Computed values

## double perovskite Ba2NiMoO6 (Fm-3m), neutral O vacancy, 30-atom cell
PBE results
average outward displacement of the defect's nearest neighbors: 0.099 Å
largest atomic shift in the host crystal: 0.268 Å

## monoclinic GeO8Si2Sn (C2), neutral Va_O center (site 3 of 4), 24-atom cell
r2SCAN results
average outward displacement of the defect's nearest neighbors: -0.293 Å
largest atomic shift in the host crystal: 0.582 Å

## monoclinic Bi4Se3Te3 (Cm), neutral Te_Bi center (site 3 of 4), 30-atom cell
r2SCAN+D3(BJ) results
average outward displacement of the defect's nearest neighbors: -0.006 Å
largest atomic shift in the host crystal: 0.189 Å

## tetragonal BiIn2Sb (P4mm), neutral In_Sb center, 32-atom cell
PBE+D3(BJ) results
average outward displacement of the defect's nearest neighbors: -0.095 Å
largest atomic shift in the host crystal: 0.096 Å

## β-Ge3N4 (P63/m), neutral Ge vacancy, 28-atom cell
PBE results
average outward displacement of the defect's nearest neighbors: 0.025 Å
largest atomic shift in the host crystal: 0.354 Å

## Hf2ZrNb2S10 (P1), neutral S vacancy (site 4 of 10), 30-atom cell
r2SCAN+D3(BJ) results
average outward displacement of the defect's nearest neighbors: 0.320 Å
largest atomic shift in the host crystal: 0.349 Å

## trigonal HfS2Se2W (P3m1), neutral S_Se center (next to 3 W), 24-atom cell
rev-vdW-DF2 results
average outward displacement of the defect's nearest neighbors: -0.032 Å
largest atomic shift in the host crystal: 0.032 Å

## rhombohedral C4HfTa3 (R-3m), neutral Hf_Ta center (site 1 of 2), 32-atom cell
PBE results
average outward displacement of the defect's nearest neighbors: 0.033 Å
largest atomic shift in the host crystal: 0.035 Å